First-principles data

With PBE0-D3(BJ)//ωB97X-D3(BJ), we obtain for the gas-phase ion-pair formation e⁻ + TiCl3(NEt2) → TiCl2(NEt2)⁺ (rearranged) + Cl⁻ + e⁻ (remark: not checked against measurements) a thermochemical threshold Eth(0 K) of 7.83 eV. Calculations on the gas-phase ion-pair formation e⁻ + EtCHO → C2H5⁺ + HCO⁻ + e⁻ (parent molecule: propanal) with r2SCAN-D4//ωB97X-D3(BJ) (remark: not checked against measurements) yield a thermochemical threshold Eth(0 K) of 11.33 eV.